DFT results

At the r2SCAN level, tetragonal Lu<sub>2</sub>ScSi<sub>2</sub> (space group P4/mbm, No. 127) shows a D<sub>calc</sub> of 7.19 g/cm³, an E<sub>hull</sub> (compound itself excluded from the hull) of 13 meV/atom, a cohesive energy of the solid of 5.19 eV per atom and an electronic density of states at the Fermi level N(E<sub>F</sub>) of 0.63 per eV per atom. According to r²SCAN+rVV10, monoclinic YPS (Y<sub>2</sub>Si<sub>2</sub>O<sub>7</sub>) (space group C2/m, No. 12) has a D<sub>calc</sub> of 4.08 g/cm³, an E<sub>hull</sub> (compound itself excluded from the hull) of 69 meV/atom and a cohesive energy of the solid of 6.96 eV per atom. Experiment gives Y2Si2O7 (phase not stated) a density of 4.06 g/cm³. At the r2SCAN level, YPtSb (space group F-43m) shows a D<sub>calc</sub> of 9.44 g/cm³, an E<sub>hull</sub> (compound itself excluded from the hull) of -173 meV/atom and a cohesive energy of the solid of 5.47 eV per atom. At the r²SCAN+rVV10 level, monoclinic YAlS<sub>3</sub> (space group C2/c, No. 15) shows a D<sub>calc</sub> of 3.15 g/cm³, an E<sub>hull</sub> (compound itself excluded from the hull) of 29 meV/atom and a cohesive energy of the solid of 5.29 eV per atom. According to r2SCAN, orthorhombic Pt<sub>5</sub>Ga<sub>3</sub> (space group Cmmm, No. 65) has a D<sub>calc</sub> of 16.53 g/cm³, an E<sub>hull</sub> (compound itself excluded from the hull) of 23 meV/atom, a cohesive energy of the solid of 5.20 eV per atom and an electronic density of states at the Fermi level N(E<sub>F</sub>) of 0.32 per eV per atom. At the r²SCAN+U level, tetragonal CrMoO<sub>4</sub> (space group P-42<sub>1</sub>m, No. 113) shows a D<sub>calc</sub> of 5.53 g/cm³ and an E<sub>hull</sub> (compound itself excluded from the hull) of -12 meV/atom. According to r²SCAN+U+rVV10, monoclinic Na<sub>3</sub>Ni<sub>2</sub>TaO<sub>6</sub> (space group C2/m, No. 12) has a D<sub>calc</sub> of 6.03 g/cm³ and an E<sub>hull</sub> (compound itself excluded from the hull) of 17 meV/atom. According to r2SCAN, tetragonal Mg<sub>2</sub>Pt<sub>7</sub>Au (space group P4/mmm, No. 123) has a D<sub>calc</sub> of 17.36 g/cm³, an E<sub>hull</sub> (compound itself excluded from the hull) of 22 meV/atom, a cohesive energy of the solid of 5.15 eV per atom and an electronic density of states at the Fermi level N(E<sub>F</sub>) of 0.85 per eV per atom. According to r²SCAN+rVV10, orthorhombic Ba<sub>4</sub>Ti<sub>2</sub>O<sub>7</sub>(O<sub>2</sub>) (space group Pmma, No. 51) has a D<sub>calc</sub> of 5.81 g/cm³, an E<sub>hull</sub> (compound itself excluded from the hull) of 30 meV/atom and a cohesive energy of the solid of 6.09 eV per atom. At the r²SCAN+rVV10 level, CuGe3SbTe (space group P3m1) shows a D<sub>calc</sub> of 5.78 g/cm³, an E<sub>hull</sub> (compound itself excluded from the hull) of 43 meV/atom, a cohesive energy of the solid of 3.60 eV per atom and an electronic density of states at the Fermi level N(E<sub>F</sub>) of 0.16 per eV per atom. According to r²SCAN+rVV10, NaAcOTe (space group P4/nmm) has a D<sub>calc</sub> of 6.46 g/cm³, an E<sub>hull</sub> (compound itself excluded from the hull) of 52 meV/atom and a cohesive energy of the solid of 5.02 eV per atom. At the r²SCAN+rVV10 level, triclinic ordered In<sub>0.5</sub>Al<sub>0.5</sub>N (space group P1, No. 1) shows a D<sub>calc</sub> of 5.56 g/cm³, an E<sub>hull</sub> (compound itself excluded from the hull) of 42 meV/atom and a cohesive energy of the solid of 4.87 eV per atom. At the r²SCAN+rVV10 level, Ti14V8SiCH3Se42 (space group R3) shows a D<sub>calc</sub> of 4.82 g/cm³, an E<sub>hull</sub> (compound itself excluded from the hull) of 46 meV/atom, a cohesive energy of the solid of 4.57 eV per atom and an electronic density of states at the Fermi level N(E<sub>F</sub>) of 0.36 per eV per atom. According to r2SCAN, cubic Sc<sub>12</sub>Co<sub>6</sub>In (space group Im-3, No. 204) has a D<sub>calc</sub> of 4.60 g/cm³, an E<sub>hull</sub> (compound itself excluded from the hull) of 47 meV/atom, a cohesive energy of the solid of 4.38 eV per atom and an electronic density of states at the Fermi level N(E<sub>F</sub>) of 0.67 per eV per atom. At the r²SCAN+rVV10 level, monoclinic ordered Cd<sub>0.5</sub>Zn<sub>0.5</sub>S (space group P2/m, No. 10) shows a D<sub>calc</sub> of 4.45 g/cm³ and a cohesive energy of the solid of 3.10 eV per atom. According to r²SCAN+rVV10, monoclinic Tl<sub>3</sub>CdCl<sub>5</sub> (space group C2/m, No. 12) has a D<sub>calc</sub> of 5.98 g/cm³, an E<sub>hull</sub> (compound itself excluded from the hull) of 43 meV/atom and a cohesive energy of the solid of 2.92 eV per atom.